DFT results

| Compound | System | Functional | Remark | Result |
|---|---|---|---|---|
| thermal ALD cycle MoBr₄/purge/HI/purge/H₂/purge for Mo growth on Mo(110) | doses: 10 Pa for 2 s then 100 Pa for 10 s then 100 Pa for 10 s, with 5 s purges | a mean-field microkinetic model on rev-vdW-DF2 (worse than guessing on published processes) | this model missed its lab check; no growth of Mo, with solid MoI2 favoured; that may be false, as this functional puts deposition too far uphill | net Mo gain per ALD cycle at a substrate temperature of 100 °C 0.00 atoms/nm² |
| thermal ALD of MoSi₂ on Si-terminated tetragonal MoSi₂(112) using MoOCl₄ and then SiH₃CH₃ | doses: 10 Pa for 2 s then 100 Pa for 10 s, with 5 s purges | a mean-field microkinetic model on r2SCAN+rVV10//rev-vdW-DF2 (worse than guessing on published processes) | this model missed its lab check; some by-products' volatility is assumed; saturation is unsure, as dense layers rebuild the surface; no growth of MoSi2, with solid SiO2 favoured; that may be false, as this functional puts deposition too far uphill | net Mo gain per ALD cycle at a substrate temperature of 100 °C 0.00 atoms/nm²; net Si gain per ALD cycle at a substrate temperature of 100 °C 0.00 atoms/nm²; net Mo gain per ALD cycle at a substrate temperature of 200 °C 0.00 atoms/nm²; net Si gain per ALD cycle at a substrate temperature of 200 °C 0.00 atoms/nm²; net Mo gain per ALD cycle at a substrate temperature of 300 °C 0.00 atoms/nm²; net Si gain per ALD cycle at a substrate temperature of 300 °C 0.00 atoms/nm² |
| thermal ALD of Mo3Si on Si-terminated Mo3Si(110) from Mo(C6H6)2, then Si3H8 | doses: 10 Pa for 2 s then 100 Pa for 10 s, with 5 s purges | a mean-field microkinetic model on rev-vdW-DF2 (worse than guessing on published processes) | this model missed its lab check; the model has no sink for the precursor's carbon, so any that stays limits growth; no growth of Mo3Si, with solid C favoured; that may be false, as this functional puts deposition too far uphill | net Mo gain per ALD cycle at a substrate temperature of 300 °C 0.00 atoms/nm²; net Si gain per ALD cycle at a substrate temperature of 300 °C 0.00 atoms/nm²; net Mo gain per ALD cycle at a substrate temperature of 400 °C 0.00 atoms/nm²; net Si gain per ALD cycle at a substrate temperature of 400 °C 0.00 atoms/nm² |